Calculated properties

- BiICl2 in C2/m, no. 12: optB86b-vdW calculated minimum direct band gap 2.56 eV